First-principles data

formula  symmetry  method  bulk modulus [GPa]
BaSr5Ni2O8  C2  PET-OMat-S (machine-learned potential)  81
Al2In3NSb4  R3m  PET-OMAD-S (machine-learned potential)  50